GGA-PBEsol run on monoclinic Sn3CuAu2 (C2/m) finished: elastic Debye temperature = 194.5 K
HSE06 hybrid DFT run on ScAlN2 (P-4m2) finished: elastic Debye temperature = 641.6 K
GGA-PBEsol run on monoclinic Co2Mn3 (C2/c) finished: elastic Debye temperature = 650.4 K
r2SCAN meta-GGA run on monoclinic Zn2Au2LaLi (C2/m) finished: elastic Debye temperature = 183.4 K